First-principles data

compound  space group  system  method  result
Ga4As3N  No. 215  -  r2SCAN, with independent particles  k_film(365 nm) 1.12; optical constant n of the film at a wavelength of 365 nm 3.92
lutetium hydride oxide (LuHO)  No. 14  -  DD-r2SCANH with spin-orbit coupling  calculated electronic band gap 5.83 eV
tetragonal thallium indium selenide  No. 140  carriers: both  HSE06  valence band complexity factor N_v*K* from HSE06 1.4; assured hole complexity factor calculated with the HSE06 hybrid functional 1.4; smallest HSE06-calculated vertical energy distance from the hole band to the next band near the VB edge 1.07 eV; electron–hole directional contrast (HSE06) 6.3; heavier-carrier mean m* from HSE06 0.44 mₑ
BaMg6Si2As2  No. 166  temperature: 300  Boltzmann equation in r2SCAN  directionally averaged lattice thermal conductivity κ_L at room temperature from the r2SCAN phonon BTE 4.66 W/m-K; lowest directional κ_L at room temperature (r2SCAN) 3.04 W/m-K; κ_ph anisotropy (most conductive over least conductive direction) at room temperature in r2SCAN 1.8; mode-averaged phonon linewidth normalized by frequency at room temperature with the r2SCAN meta-GGA 1.1 %; coherence fraction κ_C/(κ_P + κ_C) at room temperature from r2SCAN BTE calculations 3.22 %